{"compound": "ordered Zr0.25Ti0.75GeSi", "space_group": "C2, monoclinic", "method": "r²SCAN", "energy of formation [eV per atom]": -0.44}
{"compound": "intermetallic Tb11Ni4In9", "space_group": "Cmmm, orthorhombic", "method": "PBE", "energy of formation [eV per atom]": -0.53}
{"compound": "ScCr4Sb2", "space_group": "P42nm", "method": "PBE", "energy of formation [eV per atom]": 0.01}
{"compound": "21R-SiC", "space_group": "R3m", "method": "RPBE", "remark": "doubtful: it includes the strain energy of another functional's geometry", "energy of formation [eV per atom]": -0.23, "measured": "SiC (phase not stated): formation enthalpy -66.98 kJ/mol (298 K)"}
{"compound": "palladium sulfide PdS", "space_group": "P6_3/mmc, hexagonal", "method": "MACE-MPA-0 (machine-learned potential)", "energy of formation [eV per atom]": -0.16, "measured": "PdS (P42/m): formation enthalpy -75 kJ/mol"}
{"compound": "platinum palladium cobalt germanide PtPdCo2Ge4", "space_group": "Pm, monoclinic", "method": "PBE", "energy of formation [eV per atom]": -0.31}
{"compound": "intermetallic MoRh5", "space_group": "Cm, monoclinic", "method": "PBE", "remark": "doubtful: it includes the strain energy of another functional's geometry", "energy of formation [eV per atom]": -0.09}
{"compound": "LuPb2SbO6", "space_group": "P4/mmm, tetragonal", "method": "PBEsol", "energy of formation [eV per atom]": -1.80}
{"compound": "V4S3Se2Te3", "space_group": "P3m1", "method": "PET-OMat-S (machine-learned potential)", "remark": "doubtful: it includes the strain energy of another functional's geometry", "energy of formation [eV per atom]": -0.56}
{"compound": "HfGeO4", "space_group": "R-3m, rhombohedral", "method": "r²SCAN", "energy of formation [eV per atom]": -2.65}
{"compound": "bismuth selenide BiSe", "space_group": "Fm-3m, cubic", "method": "r2SCAN+D4", "remark": "doubtful: it includes the strain energy of another functional's geometry", "energy of formation [eV per atom]": -0.15, "measured": "BiSe (P-3m1): formation enthalpy -48.1 kJ/mol (298.15 K, direct synthesis calorimetry)"}
{"compound": "Y2GeSiO7", "space_group": "Cm, monoclinic", "method": "WC", "energy of formation [eV per atom]": -2.95}
{"compound": "InGaSe2", "space_group": "R3m", "method": "PBE+D3(BJ)", "energy of formation [eV per atom]": -0.49}
{"compound": "Cs2Pb2Cl3Br3", "space_group": "Pmmm", "method": "PBEsol", "energy of formation [eV per atom]": -1.48}
{"compound": "AsTaBr8", "space_group": "P2/m, monoclinic", "method": "r2SCAN+D3(BJ)-ATM", "energy of formation [eV per atom]": -0.91}
{"compound": "PbSi3C2Ge2", "space_group": "P3m1", "method": "r²SCAN", "remark": "doubtful: it includes the strain energy of another functional's geometry", "energy of formation [eV per atom]": 0.25}
{"compound": "PbSiP2", "space_group": "R3m", "method": "r2SCAN+rVV10", "energy of formation [eV per atom]": 0.01}
{"compound": "TiNbCN", "space_group": "R3m, rhombohedral", "method": "SevenNet-l3i5 (machine-learned potential)", "energy of formation [eV per atom]": -1.06}
{"compound": "Rb2TlVO4", "space_group": "P21/m", "method": "PBE+U", "energy of formation [eV per atom]": -2.10}
{"compound": "gold lead tin oxide Au2PbSnO4", "space_group": "P-3m1, trigonal", "method": "rSCAN", "remark": "doubtful: it includes the strain energy of another functional's geometry", "energy of formation [eV per atom]": -0.75}
{"compound": "ordered LiTa0.5Nb0.5O3", "space_group": "P4/m, tetragonal", "method": "PBEsol", "energy of formation [eV per atom]": -2.64}
{"compound": "Sn3Cd3SeS2Te3", "space_group": "Cm, monoclinic", "method": "PET-OMat-S (machine-learned potential)", "remark": "doubtful: it includes the strain energy of another functional's geometry", "energy of formation [eV per atom]": -0.35}
{"compound": "cadmium tin oxide CdSnO2", "space_group": "P4/nmm, tetragonal", "method": "r2SCAN+rVV10", "energy of formation [eV per atom]": -1.17}
{"compound": "intermetallic BaCdSn2", "space_group": "Amm2, orthorhombic", "method": "PBE", "energy of formation [eV per atom]": -0.29}